Crystal  Symmetry  Case  Functional  Remark  Result  expt.
Al5SiS4  I4/m, no. 87  -  PET-OMAD-S (machine-learned potential)  -  lowest zone-center optical phonon frequency (negative if imaginary) 96.57 1/cm  -
4H-germanium  -  +1.5% shear deformation between [0001] and [11-20]  GFN1-xTB (tight binding)  without LO-TO splitting  highest-frequency Γ mode without LO–TO splitting 232 1/cm  unstrained Ge (diamond, Fd-3m): highest zone-centre phonon 300.7 cm⁻¹ (single crystal, 298 K, Raman scattering)
AuAl2S3I  Cm  -  PBEsol  -  formation enthalpy -0.75 eV/atom  -
zirconium titanium carbide (Zr2Ti2C3)  C2/m, no. 12  -  SOGGA11  doubtful: it includes the strain energy of another functional's geometry  formation enthalpy -1.08 eV/atom  -
Al3Sc2SiGe  P1, no. 1  -  r²SCAN  -  mean atomic volume 17.3 A^3/atom  -
Y4HfZr3O14  R-3m  +3% biaxial strain in the (0001) plane  r²SCAN  -  strain energy 21.87 meV per atom; average in-plane normal stress (+ tensile, − compressive) 8.726 GPa  -
Ga7AlSe5S3  P3m1  at 3 GPa  TASK  -  calculated smallest direct gap 2.570 eV  -
Ge4SiC  P3m1, no. 156  (0001) in-plane biaxial strain of -2%  SG4  -  near-Fermi-level density of states (DOS, window half-width ≈ 0.2 eV) 0.245 states/eV per atom; strain energy 7.756 meV per atom; average in-plane normal stress (+ tensile, − compressive) -3.032 GPa  -